Computed values

Q: What does r²SCAN+rVV10 give for VTi (P21/m)?
A: The elongation of the equilibrium shape is 1.02, the flatness of the equilibrium shape is 1.04, the share of the equilibrium shape on its main form of face is 18 %, the mean surface energy of the equilibrium shape is 2.298 J/m², the formation energy of a 5 nm particle is 0.326 eV per atom and the sphericity of the equilibrium shape is 0.96.

Task: estimate the r²SCAN result for LiAg7P8O28 (C2).
Answer: formation energy -1.63 eV per atom

Task: estimate the LDA result for a neutral Rh vacancy in Ti5VRh6 (Immm) (Rh-rich).
Answer: formation energy 2.69 eV

Task: estimate the r²SCANh result for HfGe11N16 (Pm).
Answer: magnetic moment 0.00 μB per atom

Task: estimate the PBEsol result for IrMgLa2O6 (P21/c).
Answer: magnetic moment 0.10 μB per atom

Task: estimate the r²SCAN result for CdAg5Li6 (C2/m).
Answer: formation energy -0.17 eV per atom

Q: What does HSEsol give for Sn4GaPb11Te16 (Cm)?
A: The volume is 32.2 Å³ per atom.

Task: estimate the derived from a search for surface states (r²SCAN+rVV10) result for ZnCd2S3 (Cc) (remark: may differ on a face or cut of like energy).
Answer: share of the crystal's semilocal gap that the face keeps 100 %

Task: estimate the r²SCAN result for cerium(IV) silicate (I41/amd).
Answer: density 5.06 g/cm³, energy above competing phases 22 meV/atom and cohesive energy 6.68 eV/atom

Task: estimate the r²SCAN+rVV10 result for Ni3TmAs2 (C2/m).
Answer: shear modulus 66 GPa and Young's modulus 173 GPa

Q: What does r²SCAN give for inverse perovskite TlCa3N?
A: The density is 4.75 g/cm³, the energy above competing phases is 26 meV/atom, the cohesive energy is 3.39 eV/atom and the states at Fermi level is 0.55 per eV per atom.

Q: What does a hydrogen-like model (on r²SCAN+rVV10's band mass) give for S_P in Cd2Ge2As3P (C2) (remark: a hydrogen-like estimate)?
A: The defect's donor level by HSE06, below the conduction-band bottom is 0.00 eV and the defect's deepest level by HSE06, from the nearer band edge is 0.00 eV.

Task: estimate the r²SCAN+rVV10 result for CsTe4Se2 (P1).
Answer: formation energy -0.33 eV per atom

Q: What does r²SCAN+rVV10 give for the (001) surface of KGe3AsP2 (Pnma)?
A: The surface energy is 0.40 J/m².

Q: What does r²SCAN give for Fe13Ge3 (Pm-3m)?
A: The formation energy is -0.04 eV per atom.

Task: estimate the r²SCAN+rVV10 result for InZn2AgS4 (I-4).
Answer: magnetic moment 0.00 μB per atom

Task: estimate the r²SCANh result for Ga2BiS4 (P4/nnc).
Answer: volume 24.9 Å³ per atom

Task: estimate the r²SCAN+rVV10 result for MgGa2Te4 (P-3m1).
Answer: magnetic moment 0.00 μB per atom

Q: What does r²SCAN give for Pt7Ge (I-42m)?
A: The density is 19.50 g/cm³, the cohesive energy is 5.58 eV/atom and the states at Fermi level is 1.166 per eV per atom.

Task: estimate the r²SCAN result for Ga2NiDy (Cmcm).
Answer: energy of the cheapest swap of two unlike atoms 1.13 eV

Task: estimate the r²SCAN+rVV10 result for InZn2Mg(111) (P4/mmm).
Answer: work function 3.97 eV

Q: What does an optimally tuned hybrid with spin-orbit coupling give for Mg4Bi2O9 (P-3c1)?
A: The theoretical band gap is 3.51 eV.

Task: estimate the r²SCAN result for Fe3Mn(102) (P4/mmm).
Answer: work function 4.62 eV

Q: What does r²SCAN give for NiWSi(210) (Pnma) (nonmagnetic calculation)?
A: The surface energy is 2.35 J/m².